Computed values

Crystal & Space group & System & Theory & Result \\
\hline
TiHfSiGeO$_{8}$ & Imm2 & - & DFT (PBEsol) & volume per atom 10.1 A^3/atom \\
RuTiBa$_{2}$O$_{6}$ & I4/mmm & lanthanum-on-barium substitution, 1 in every 6 substituted & HISS & total spin magnetic moment of the cell 5 Bohr magnetons; maximum site-projected spin moment 1.324 Bohr magnetons \\
Al$_{4}$PAs$_{2}$Sb & Amm2 & neutral aluminum antisite on the arsenic site, pure-element reservoirs, 32-atom supercell & DFT (r2SCAN) & E$_{f}$ 3.50 eV \\
Sn$_{2}$V & - & thin (0001)-oriented layer, t ≈ 7 Å, outermost Sn atoms replaced with Al & DFT (r2SCAN) & mean density of states in a window of roughly ±0.2 eV centred on E$_{F}$ 0.703 states/eV per atom; spin polarization ratio near the Fermi energy 20.12 %; maximum site-projected spin moment 2.883 Bohr magnetons \\